Simulation summary

Crystal	Symmetry	Theory	Computed band gap [eV]
Cs2PdI6	I4/mmm	HSE06 hybrid DFT	0.98
LiAlO2	I-42d	DD-r2SCANH	9.28
Cs<sub>2</sub>VO<sub>3</sub>	Cmcm	r2SCAN+U+rVV10	1.96
Cs<sub>2</sub>TlAlF<sub>6</sub>	Fm-3m	HSE06 hybrid DFT	6.85